harmonic transition-state theory on r2SCAN+rVV10//rev-vdW-DF2 gives H atom transfer from adsorbed SiH2I2 to the Si-terminated TaSi2(10-12) surface, leaving SiHI2* (remark: the same calculation in rev-vdW-DF2 missed its lab check on barriers; it probably has a faster way to split; no saddle was found on the path) a log10 of the forward rate constant in s⁻¹ at 200 °C of 13.0, a log10 of the forward rate constant in s⁻¹ at 300 °C of 13.0, a log10 of the forward rate constant in s⁻¹ at 400 °C of 13.0, a log10(k_rev/s⁻¹) at 300 °C, per site at unit coverages of 8.6 and a log10 of the reaction probability per gas-surface collision at 300 °C of 0.0.